Computed values

GeH(OH)2-GeH3 + HF reaction in water (Ge-Ge cleavage, Ge cluster model), 3 additional explicit H₂O, etchant at 1 mol L⁻¹, associative reaction path
functional: PBE0-D3(BJ)/SMD//B3LYP-D4
remark: this method missed its lab check; ωB97M-V's barriers for Ge and SiGe are far above those from measured etch rates
free energy of activation ΔG_act (25 °C, max. rise from reactants or any prior minimum): 139.6 kJ mol⁻¹
log10(k_Eyring/s⁻¹) per bond at 25 °C with 1 mol/L etchant: -11.7

polar Pca2₁ ZrO2 containing Sc on 6.25% of cation sites together with compensating O-site vacancies on 1.56% of O sites, (001)-oriented film, ε = -2% (biaxial), one Zr30Sc2O63 special quasirandom structure, monodomain, x1 along the long cell axis, x3 along P referenced to fluorite
functional: GGA-PBEsol
remark: not checked against measurements; functionals disagree widely
piezoelectric modulus e33: -0.70 C/m²

a-InGaZnO (In:Ga:Zn = 1:1:2), Zn atom (bonded to 4 O; to 5 O without the defect; 2.54 Å from the defect) at interstitial H (charge -1; as a hydroxyl; nearest metals Zn at 2.5 Å, Zn at 2.5 Å, Zn at 2.6 Å, Ga at 2.7 Å and In at 2.8 Å)
functional: HSE06 on r2SCAN geometries
remark: such values missed their lab check; a learned potential made the glass; metals trap two of the electrons, and in HSE06 such forms are almost never as stable as charge +1; includes a lasting rearrangement of the glass; the sign means little, as η is near 1
QCC C_Q for Zn-67: -18.9 MHz

Si (Fd-3m) with N on 1.56% of the Si sites (7.7×10²⁰ cm⁻³), periodic array of neutral dopants, at the undoped r2SCAN lattice, site symmetry 3m, no spin-orbit coupling
functional: TASK on r2SCAN geometries
remark: not checked against measurements; another form is close in energy, and other methods may prefer it
total magnetization per dopant atom: 1 Bohr magnetons
N magnetic moment: 0.05 Bohr magnetons
magnetic moment on the neighbours of N: 0.28 Bohr magnetons

amorphous Ga-Zn oxide (Ga:Zn = 2:1), Ga atom (bonded to 4 O; 3.27 Å from the defect) at interstitial H (charge -1; as H on metal; nearest metals Ga at 1.6 Å, Zn at 1.8 Å, Ga at 2.9 Å, Ga at 3.2 Å and Zn at 3.2 Å)
functional: r²SCAN
remark: not checked against measurements; a learned potential made the glass; usually not the lowest form at this charge; includes a lasting rearrangement of the glass; without the cell's charged background, about 0.2 eV higher per unit of positive charge; with the core hole its sign may differ
initial-state Ga 1s binding energy relative to the average for gallium in the defect-free film: 0.36 eV
change in the atom's initial-state Ga 1s binding energy on introducing the defect: 0.00 eV

Al-substituted 4H-SiC (P63mc, dopant concentration 7.6×10²⁰ cm⁻³, 1.56% of Si positions), periodic neutral impurity centers of 3m symmetry, hexagonal site with a first shell of 4 C, pristine r2SCAN lattice vectors, non-SOC calculation
functional: r²SCAN
remark: not checked against measurements; another form is close in energy, and other methods may prefer it
ΔE_V on doping (host-core aligned): 0.066 eV
spectral weight P_Km(k) of the valence band edge state: 92 %
projection of the VBM state onto Al: 1.5 %
E_C(doped) − E_C(undoped) with the host cores aligned: 0.042 eV
remaining spectral weight at the bottom of the conduction band: 100 %
Al character at the bottom of the conduction band: 0.5 %

electron-impact fragmentation of IrBr(CO)3 gas into the cation Ir(CO)3⁺ and the atomic anion Br⁻
functional: PBE0-D3(BJ)//ωB97X-D3(BJ)
remark: not checked against measurements
thermodynamic threshold (T = 0 K): 7.98 eV

CH2NH2 adsorbed on an aluminum-terminated γ-TiAl(110) slab
functional: RPBE//rev-vdW-DF2
remark: the same calculation in rev-vdW-DF2 missed its lab check
formation energy E_f with respect to gaseous CH4, NH3 and H2: 1.23 eV

niobium tetratelluride in #124, at the r2SCAN equilibrium geometry
functional: LAK + Boltzmann transport with a constant mean free path
remark: the same calculation in r2SCAN missed its lab check; without dispersion, so weakly bound layers or chains may lie too far apart; so anisotropic that a polycrystal's value can lie far from the mean
ordinary low-field Hall coefficient R_H for B ∥ a at 295 K (negative for electrons): -7.16 ×10⁻¹⁰ m³/C
low-field ordinary Hall coefficient R_H at 295 K for B ∥ c: -31.3 ×10⁻¹⁰ m³/C
directionally averaged low-field Hall coefficient R_0 at T = 295 K: -15.2 ×10⁻¹⁰ m³/C

gaseous Sc(NCO)2, name: bis(isocyanato)scandium
functional: ωB97M-V//ωB97X-D3(BJ)
remark: not checked against measurements
adiabatic IP: 6.81 eV

AlMe3 adsorbed on fluorinated monoclinic HfO2(-111), with 18.3 F per nm², coverage 0.76 per nm², intact
functional: r2SCAN+rVV10
remark: partly dissociated, with a bond stretched by over 18%; the surface is metastable, as it has a lower form; at best metastable, as a reacted form is lower in r2SCAN+rVV10; a bond of the surface opens
net QTAIM charge of the adsorbate: 0.35 e
VL shift upon adsorption: -0.55 eV

amorphous In-Ga-Zn oxide (In:Ga:Zn = 1:1:4), O atom (neighbours Zn at 1.92 Å (which has 4 O), Zn at 2.01 Å (4 O), In at 2.18 Å (4 O), In at 2.21 Å (6 O); 3.31 Å from the defect) at an O vacancy (charge +1; the missing O was bonded to 2 In and 2 Zn; nearest metals In at 1.7 Å, Zn at 2.0 Å, Zn at 2.3 Å, Ga at 3.0 Å and In at 3.1 Å)
functional: r²SCAN
remark: not checked against measurements; a learned potential made the glass; this form is never the stable one in HSE06
oxygen-17 isotropic hyperfine coupling (HFC): -38.7 MHz
¹⁷O hyperfine coupling A_xx (smallest-magnitude principal value): -29.5 MHz
oxygen-17 principal hyperfine parameter A of intermediate magnitude: -29.6 MHz
principal ¹⁷O hyperfine coupling constant of largest magnitude: -57.1 MHz

an O vacancy near the interface of amorphous HfO2 on amorphous InGaZn4O7, 0.6 Å into the amorphous InGaZn4O7 from interface 1, total charge +1, reaction: H in the O vacancy → the vacancy + H on a nearby anion
functional: HSE06 + transition-state theory with a kT/h prefactor
remark: one path at one site in one model; not checked against measurements
log10(k_f/s⁻¹) with zero-point energy correction at 125 °C: 1.8
log10(k_f/s⁻¹) with zero-point energy correction at 400 °C: 6.6

zinc-blende aluminum phosphide, Na-on-Al substitution, charge state -2, free-carrier scattering neglected, defect concentration 1 × 10²⁰ cm⁻³, T = 300 K, RTA
functional: PBEsol (partly with r2SCAN force constants) + T-matrix and Boltzmann transport
remark: the same calculation in r2SCAN missed its lab check on dopants that give free carriers; the defect's scattering is probably a little low
frequency below which phonons carry 50% of the heat: 2.5 THz
MFP at the 50% point of the phonon thermal conductivity accumulation function: 140 nm

H interstitial defect in amorphous In2O3, 180-atom supercell, sample 3
functional: HSE
remark: a learned potential made the glass; the activation energy is too high, to judge by measurements
long-range E_m from the lowest-energy site in the +1 charge state: 1.41 eV

substitutional Co on the Ru site at the Σ3 (111)[1-10] symmetric tilt grain boundary of CsCl-type RuAl, one segregated atom for every 0.62 nm² of boundary
functional: RPBE
remark: not checked against measurements
ΔE_seg for the lowest-energy segregation site, bulk RuAl substitutional reference (negative = attractive): -0.09 eV

alpha-arsenic triselenide, Mo at an interstitial site
functional: HSE
closest molybdenum–selenium distance, charge state +3: 2.56 Å
closest molybdenum–selenium distance, charge state +2: 2.57 Å
closest molybdenum–selenium distance, charge state 0: 2.45 Å
closest molybdenum–selenium distance, charge state -1: 2.43 Å
closest molybdenum–selenium distance, charge state -2: 2.50 Å

P21/c Hf0.5Zr0.5O2 with 12.5% of the cations replaced by Y, charge-balanced by O vacancies at 3.12% site concentration, zero external stress, random alloy modelled by one Hf14Zr14Y4O62 SQS
functional: r2SCAN+rVV10
effective coordination number (ECN) of Y: 6.6
average length of bonds to Y: 2.275 Å
effective coordination number (ECN) of Hf: 6.5
average length of bonds to Hf: 2.119 Å
effective coordination number (ECN) of Zr: 6.6
average length of bonds to Zr: 2.137 Å

the reaction Si2H6* → 2 SiH3* on Ru(0001) precovered with 11.8 Si per nm², 1.02 nm² cell
functional: harmonic transition-state theory on RPBE//rev-vdW-DF2
remark: the layer has a lower arrangement that the search missed; a lower path, on which other bonds change too, may exist; the reactant is unbound in this method, so this means little
log10 k_fwd (s⁻¹) at 200 °C: 1.8
log10 k_fwd (s⁻¹) at 300 °C: 3.5
log10 k_fwd (s⁻¹) at 400 °C: 4.6

the gas-phase reaction GeMe2(OH)2 → GeMe2(OH) + OH
functional: r2SCAN-D4//PBE0-D3(BJ)
remark: not checked against measurements
bond dissociation enthalpy, ΔH_298: 433.1 kJ mol⁻¹

aluminum nitride, Zn at an interstitial site, defect charge q = 0, orientation-averaged
functional: r2SCAN + T-matrix and Boltzmann transport
remark: this method missed its lab check
defect concentration for a 10% reduction in lattice thermal conductivity at room temperature: 2.8e+18 per cm³
defect concentration for a 50% reduction in lattice thermal conductivity at room temperature: 3.9e+19 per cm³

SiH/Cu(111), in-plane cell area 0.9 nm²
functional: RPBE//rev-vdW-DF2
remark: at best metastable in rev-vdW-DF2
average formation energy per adsorbate at a coverage of 14.4 nm⁻², relative to gas-phase SiH4 and H2: 0.26 eV

Mo(110) (clean) vs. a-HfO2 (6.7 OH nm⁻²), initial uptake of MoO2Cl2 after the inhibitor 3-hexyne (100 Pa; a full layer wherever it stays), p_precursor = 10 Pa
functional: transition-state theory on r2SCAN+rVV10 (no better than guessing on published processes)
remark: this method missed its lab check on sticking probabilities; first steps on ideal surfaces, not a film's selectivity; one patch of a glass that a learned potential made; this approach missed its lab check on selectivity; uptake on Mo(110) is rough
log10 of the ratio of the uptake rate on Mo(110) to that on HfO2 at 250 °C: -3.2
log10 of the ratio of the uptake rate on Mo(110) to that on HfO2 at 400 °C: -3.5
log10 of the ratio of the uptake rate on Mo(110) to that on HfO2 at 550 °C: -3.7

gas-phase dissociative electron attachment e⁻ + ZnMe(OSiMe3) → ZnMe + OSiMe3⁻
functional: r2SCAN-D4//ωB97X-D3(BJ)
remark: not checked against measurements
thermodynamic threshold (T = 0 K): 1.66 eV